Simulation summary

r²SCAN+rVV10 gives amorphous Si90H10 at 2.199 g/cm³ (remark: a learned potential made the glass) a Young's modulus of 100 GPa, a mean coordination number ⟨r⟩ of 3.99, a mean bond length of 2.357 Å, a formation energy per atom of 0.258 eV/atom and a pressure of 0.15 GPa.
r²SCAN with HSE06's shift predicts that amorphous Ti29.3Zr4O66.7 (remark: a learned potential made the glass) has a theoretical Tauc optical gap of 4.08 eV and a refractive index n at λ = 633 nm of 2.387.
r²SCAN with HSE06's shift predicts that amorphous W3.5Te28.6O67.8 (remark: a learned potential made the glass) has a theoretical Tauc optical gap of 3.51 eV and a refractive index n at λ = 633 nm of 2.209.
r2SCAN meta-GGA predicts that amorphous Si33.7Ca10.1O14.1N42.2 (remark: a learned potential made the glass) has a zero-frequency dielectric constant of 10.0.
r²SCAN+rVV10 predicts that amorphous Ta12Y11.3Hf10O66.8 (remark: a learned potential made the glass) has a mass density of 7.661 g/cm3, a Young's modulus of 121 GPa, a mean coordination of the cations of 6.34, a mean bond length of 2.142 Å and a formation energy per atom of -3.53 eV/atom.
r²SCAN with HSE06's shift gives amorphous arsenic-tellurium-selenium (24 at.% As, 55 at.% Te and 21 at.% Se) (remark: a learned potential made the glass) a refractive index n at λ = 1550 nm of 4.127.
r²SCAN+rVV10 predicts that amorphous Sn20.1Ga11.3Si3.9O64.8 (remark: a learned potential made the glass) has a mass density of 5.783 g/cm3, a Young's modulus of 120 GPa, a mean coordination of the cations of 5.32, a mean bond length of 1.988 Å and a formation energy per atom of -1.93 eV/atom.
HSE06 hybrid DFT predicts that amorphous Si20.4La13.8Mg2.2O63.6 (remark: a learned potential made the glass) has a theoretical Eg including tail states of 5.61 eV.
r²SCAN with HSE06's shift gives amorphous Al34.7Mg6.6O58.7 (remark: a learned potential made the glass) a theoretical Tauc optical gap of 5.23 eV and a refractive index n at λ = 633 nm of 1.669.
r²SCAN+D3 gives amorphous germanium-sulfur (36 at.% Ge and 64 at.% S) (remark: a learned potential made the glass) a formation energy per atom of -0.273 eV/atom.
r²SCAN+rVV10 gives amorphous As48Ga14Se38 (remark: a learned potential made the glass) a mass density of 4.673 g/cm3, a Young's modulus of 26.3 GPa, a mean coordination number ⟨r⟩ of 2.91, a mean bond length of 2.453 Å and a formation energy per atom of -0.154 eV/atom.
r2SCAN meta-GGA predicts that amorphous Ba10Te90 oxide (remark: a learned potential made the glass) has a zero-frequency dielectric constant of 26.1.